r2SCAN+rVV10 predicts that hexagonal CsScSe₂O₆ in P6₃mc has a formation energy of -1.93 eV per atom. r2SCAN meta-GGA predicts that orthorhombic LaCu₄Al intermetallic in Cmmm has a formation energy of -0.28 eV per atom. r2SCAN meta-GGA predicts that Li2Zn2W2O9 in P-3c1 has a formation energy of -2.18 eV per atom. r2SCAN meta-GGA gives orthorhombic cesium lithium gallium oxide (Cs₂Li₃GaO₄) in Ibam a formation energy of -1.92 eV per atom. r2SCAN+rVV10 gives tetragonal tantalum antimonide (Ta₅Sb₄) in I4/m a formation energy of -0.22 eV per atom. r2SCAN meta-GGA gives Fe4GeAs3 in Pm a formation energy of -0.05 eV per atom. r2SCAN+rVV10 gives tetragonal BiPbS₂F in P4/nmm a formation energy of -1.14 eV per atom. r2SCAN meta-GGA predicts that orthorhombic nickel chromium selenide (Ni₂CrSe₄) in Imma has a formation energy of -0.51 eV per atom. r2SCAN meta-GGA predicts that tetragonal platinum cadmium germanide (Pt₇CdGe₂) in I4/mmm has a formation energy of -0.37 eV per atom. r2SCAN meta-GGA gives tetragonal ordered Cd₀.₂Zn₀.₈S in I-4 a formation energy of -0.94 eV per atom. r2SCAN meta-GGA gives tetragonal copper germanide (Cu₄Ge) in I4/m a formation energy of 0.02 eV per atom. r2SCAN+rVV10 gives rhombohedral palladium telluride (Pd₃Te₄) in R-3m a formation energy of -0.33 eV per atom. r2SCAN meta-GGA gives tetragonal copper mercury aluminum sulfide (CuHg₂AlS₄) in I-4 a formation energy of -0.59 eV per atom. HSE06 hybrid DFT gives rhombohedral CsZn₂BO₃Cl₂ in R32 a formation energy of -1.98 eV per atom. r2SCAN+rVV10 predicts that rhombohedral Ga₂SrSb₂O₇ in R32 has a formation energy of -2.05 eV per atom. r2SCAN+rVV10 gives TbSbTe3 in R3m a formation energy of -0.88 eV per atom. r2SCAN meta-GGA gives tetragonal BeCu₂GeTe₄ in I-4 a formation energy of -0.21 eV per atom. r2SCAN meta-GGA predicts that AgGe2Te3 in C2/m has a formation energy of -0.01 eV per atom. HSE06 hybrid DFT predicts that orthorhombic zinc tantalum nitride (Zn₂TaN₃) in Cmc2₁ has a formation energy of -0.58 eV per atom. HSE06+D3 gives rhombohedral SnPbTeSe in R3m a formation energy of -0.44 eV per atom. r2SCAN meta-GGA predicts that trigonal zirconium niobium carbide (Zr₃Nb₆C₈) in P-31m has a formation energy of -0.83 eV per atom. r2SCAN meta-GGA gives triclinic Ta₄Nb₃Mo₂ intermetallic in P-1 a formation energy of -0.07 eV per atom. r2SCANh gives SnHf₂N MAX phase in P6₃/mmc a formation energy of -1.09 eV per atom. r2SCAN meta-GGA gives rhombohedral Pd₄Zn intermetallic in R-3m a formation energy of -0.21 eV per atom. r2SCAN meta-GGA predicts that tetragonal zinc selenide (ZnSe₂) in P-42₁m has a formation energy of -0.47 eV per atom. r2SCAN+rVV10 predicts that monoclinic CoHF₃ in P2₁/c has a formation energy of -1.97 eV per atom. r2SCAN+rVV10 gives orthorhombic ordered Rb₀.₅Na₂.₅As in Immm a formation energy of -0.48 eV per atom. r2SCANh gives monoclinic ordered TlHf₀.₁₂₅Ti₀.₈₇₅WO₅F in Cm a formation energy of -2.58 eV per atom. DFT (PBEsol) predicts that tetragonal ZrCoGa₅ intermetallic in P4/mmm has a formation energy of -0.47 eV per atom. r2SCAN+rVV10 gives triclinic TiIn₃₁Te₁₆S₃₂ in P1 a formation energy of -0.63 eV per atom. r2SCAN meta-GGA gives orthorhombic scandium zirconium niobium carbide (ScZr₂NbC₄) in Cmmm a formation energy of -0.86 eV per atom. r2SCAN meta-GGA gives Ba16Zr3Ti12WO48 in R3m a formation energy of -3.39 eV per atom.